Simulation summary

Task: estimate the BEEF-vdW result for RuPdZnGa in Pmmm (remark: without LO-TO splitting).
Answer: ω_max(Γ) 238 cm⁻¹